Calculated properties

| Formula | Case | Functional | Remark | Initial-state contribution to the Ga 1s binding energy shift from the average over Ga atoms in the defect-free film [eV] | Initial-state Ga 1s core-level binding energy shift relative to the same atom in the defect-free structure [eV] |
|---|---|---|---|---|---|
| amorphous InGaZnO4 with a low mass density of 5.24 g cm⁻³ | Ga atom (bonded to 4 O; 3.62 Å from the defect) at interstitial H (charge -1; as H on metal; nearest metals Ga at 1.5 Å, Zn at 2.7 Å, Ga at 2.8 Å, Ga at 3.0 Å and In at 3.0 Å) | DFT-r2SCAN | not checked against measurements; a learned potential made the glass; usually not the lowest form at this charge; without the cell's charged background, about 0.2 eV higher per unit of positive charge; with the core hole its sign may differ | 0.30 | 0.14 |